Compound, Case, Method, Remark, Activation barrier from the adsorbed state [eV], Transition-state energy referenced to the reactants at infinite separation [eV]
"dehydrated surface of amorphous SiO2 bearing strained, exposed Si centers and 1.4 free OH groups per square nanometer", "reaction O-H* + RuO4 → O-RuO3(OH)*, 1.45 nm² cell", HSE06-D3(BJ)//r2SCAN+rVV10, r2SCAN+rVV10 missed its lab check on barriers; one patch of a glass that a learned potential made; the slab has a lower form, 1.47, 0.75